| formula | functional | remark | result |
|---|---|---|---|
| HfSi₂(010) covered by NdSe(100) | r2SCAN+rVV10 | - | interfacial work of separation 2.29 J/m2; shortest distance across the interface 2.84 angstrom; junction contact potential -2.61 eV |
| AgLaOS(001) covered by Ta(100) | r2SCAN+rVV10 | this method failed a lab check: work of separation | interfacial work of separation 2.79 J/m2 |